DFT results

ZrTeSe (space group P1), ordering with P1 symmetry, 58% of pairs unlike by BLYP (remark: doubtful: it includes the strain energy of another functional's geometry) => configurational energy (Cm ordering taken as zero) -29.10 meV atom⁻¹
SrLaO4 (space group C2/m), C2/m order with 64% unlike pairs by SevenNet-l3i5 (machine-learned potential) => configurational energy (Cm ordering taken as zero) -9.354 meV atom⁻¹
LiCu2TaSeS3 (space group Imm2) by HSE06 hybrid DFT => configurational energy (Cm ordering taken as zero) 1.497 meV atom⁻¹
PtPdSe3S (space group P-1), ordering with P-1 symmetry, 42% of pairs unlike by r2SCAN-L (remark: doubtful: it includes the strain energy of another functional's geometry) => configurational energy (Cm ordering taken as zero) 1.512 meV atom⁻¹
LiCdInTe2Se (space group P1), ordering with P1 symmetry, 56% of pairs unlike by vdW-DF-cx (remark: doubtful: it includes the strain energy of another functional's geometry) => configurational energy (Cm ordering taken as zero) 13.65 meV atom⁻¹
Au4Ag3CdIn (space group P-1), P-1 order with 67% unlike pairs by HSE06 hybrid DFT (remark: doubtful: it includes the strain energy of another functional's geometry) => configurational energy (Cm ordering taken as zero) -0.772 meV atom⁻¹
MgAgInSe2S (space group P1), ordering with P1 symmetry, 56% of pairs unlike by HSE06 hybrid DFT => configurational energy (Cm ordering taken as zero) -13.89 meV atom⁻¹